Calculated properties

compound, symmetry, method, n-type doping limit (E_CBM − E_F) [eV], p-type doping limit above the VBM [eV], doping limit (lesser of n-type and p-type) [eV]
HgZnSi2As4, I-4, "the study of doping limits (r2SCAN, against HSE06's band edges)", 0.30, 0.07, 0.07